Q: What does PBEsol give for ordered Ga0.5Al0.5N [P3m1] (P3m1 configuration, 12% heteroatomic pairs)?
A: The volume is 10.9 Å³ per atom.

Q: What does PET-OMat-S (machine-learned potential) give for Co3Ni2Cu [P4mm]?
A: The volume is 11.0 Å³ per atom.

Q: What does HSE06 give for Li2Ba2AsBi [Amm2]?
A: The density is 5.250 g/cm³, the mean distance to the nearest neighbour is 2.969 Å, the lattice constant a is 9.071 Å, the lattice constant b is 9.604 Å and the lattice constant c is 16.63 Å.

Q: What does HSE06 give for HfNbCoSi2 [C2/m] (under biaxial strain of -1.5% in the (010) plane)?
A: The volume is 14.4 Å³ per atom.